* tetragonal TiTaN2 (I41/amd, #141), F at a vacancy trap on the N sublattice, F next to 3 Ta and 3 Ti and 12 N: r2SCAN (remark: the real crystal is probably full of vacancies, unlike this ideal one) q_Bader(F) -0.90 e, QTAIM atomic basin volume of F 10.3 Å^3
* monoclinic gallium(III) oxide, complex formed by an In-for-Ga substitution and a F-for-O substitution, charge +1, on the Ga site with 6 O at 1.94 to 2.07 Å and the O site with 3 Ga at 1.84 to 1.94 Å, atom: F with 2 Ga at 1.93 to 2.19 Å and 1 In at 2.23 Å, part of the defect: r2SCAN QTAIM atomic charge of F in the ground state -0.79 e